compound & space group & method & ΔEf [eV atom⁻¹] \\
\hline
RhPt5 & P4/mmm & PBEsol & -0.01 \\
PdGa4Al & I4/mcm & HSE06 & -0.34 \\